Simulation summary

Compound, Symmetry, Case, Theory, Result
RuAl2, I4/mmm, -1% uniaxial strain along [100], SevenNet-0 (machine-learned potential), energy relative to the unstrained structure 0.422 meV atom⁻¹; tension-positive uniaxial stress -0.964 GPa
Si2O3H2, R-3, -1.2% uniaxial strain along [0001], rev-vdW-DF2, electron band mass 1.18 m₀
Ga4B3P7, "Cm, #8", "+3% uniaxial strain along [001], other dimensions held", DFT (PBEsol), calculated electronic band gap 0.62 eV
YPtCu4, F-43m, -, DFT (LDA), cell volume per atom 13.6 Å^3/atom